formula  space group  system  theory  remark  result
Ta4Nb4CN3  P3m1  -  HISS  -  N(E) within ~0.4 eV of E$_F$ 0.334 states/eV per atom
MgYHgTl  #216  (110) surface, 12.7 Å film  HSE06 hybrid DFT  -  workfunction 3.78 eV
CoAl$_3$  #164  neutral $\mathrm{V_{Co}}$, 36-atom cell, Al-rich  HSE06 hybrid DFT  doubtful: it includes the strain energy of another functional's geometry  formation enthalpy 0.46 eV
Co2ZnSn4  R-3m  neutral Zn-on-Co antisite, 28-atom cell  r2SCAN meta-GGA  -  mean outward relaxation of the nearest neighbours around the defect 0.110 Å; largest host-atom relaxation distance 0.159 Å
nickel disilicide  #225  $\mathrm{Ta_{Ni}}$, 1 in 8  TASK  -  N(E) within ~0.4 eV of E$_F$ 0.296 states/eV per atom
trilithium tantalate  #12  neutral $\mathrm{V_{O}}$ (next to 5 Li and 1 Ta), 48-atom cell, from the pure elements  r2SCAN+D3(BJ)-ATM  -  formation enthalpy 6.31 eV
Hf$_3$AlN  #63  $\mathrm{B_{N}}$, 1 in 6  PET-MAD-S 1.6 (machine-learned potential)  -  substitution energy E$_{sub}$ 2.99 eV
Zr$_3$PTe$_{14}$  #1  close pair  DFT-LDA  doubtful: it includes the strain energy of another functional's geometry  pair interaction energy (negative = attractive) -0.362 eV
Mg$_5$Ag$_4$Zn  #123  (101) surface, 9.8 Å film  HSE06 hybrid DFT  -  N(E) within ~0.2 eV of E$_F$ 0.352 states/eV per atom
Ta$_5$As$_2$P$_3$  #187  -  GAM  -  N(E) within ~0.4 eV of E$_F$ 0.170 states/eV per atom
Ca$_5$Ge$_3$O  #69  $\mathrm{Si_{Ge}}$ (8-fold site), 1 in 12  r2SCAN meta-GGA  -  a 10.93 Å; b-axis lattice constant 10.95 Å; cell length c 14.72 Å; mean distance between the dopant and its 8 nearest neighbours 3.211 Å; relative change in volume per atom -0.070 %
LaIrAl$_3$  #107  (100) surface, 4.3 Å film  vdW-DF-C09  doubtful: it includes the strain energy of another functional's geometry  γ$_{surf}$ 1.68 J/m2